| formula | space group | system | functional | remark | result |
|---|---|---|---|---|---|
| hydroxylated hexagonal La2O3(0001) surface at a coverage of 10.0 OH nm⁻² | - | surface O atom (bonded to 4 La; 3.4 Å below the adsorbate-free surface's top heavy atom) beside reacted ClF3 (split into ClF2 (on La) and F (on La)), 0.83 nm⁻² coverage | HSE06 ΔSCF on r2SCAN+rVV10 geometries | its lab check passed, but had no case like this; one of several forms of this termination; the surface is metastable, as it has a lower form; the substrate's O line converged slowly; other products may be lower; a little less sure, as it converged slowly | core-level O 1s binding-energy shift (relative to the substrate's own line) -0.31 eV |
| WSi2 | I4/mmm | bound S–vacancy pair, with the vacancy on the Si site,, S coordination: 5 W + 9 Si, vacancy E_f included, S ref.: H2S with H2 evolved, Si ref.: pure element | RPBE on rescaled r2SCAN geometries | not checked against measurements; vacancy energies converge slowly with the cell's size in this crystal | solution energy (without zero-point energy) 2.42 eV; solution energy (with zero-point energy from r2SCAN) 2.35 eV |
| conversion of the ring species cyclo[CCCH2CH2CCCHCH]* to cyclo[CCCH2CHCCCHCH]* with release of H* onto Ir(100) | - | - | RPBE//rev-vdW-DF2 | - | activation barrier from the adsorbed reactant 1.05 eV |
| outward N diffusion at Al3Ta(110) (Al-terminated) | - | 3 N adatoms per cell (4.3 nm⁻²), the most weakly bound one resurfacing from its preferred site at most 2.15 Å deep to its preferred surface site while the rest remain adsorbed | BEEF-vdW + harmonic transition-state theory on rescaled rev-vdW-DF2 geometries and vibrations | not checked against measurements | log10 of the rate constant in s⁻¹ (200 °C) 2.4; log10 of the rate constant in s⁻¹ (300 °C) 4.3; log10 of the rate constant in s⁻¹ (400 °C) 5.6 |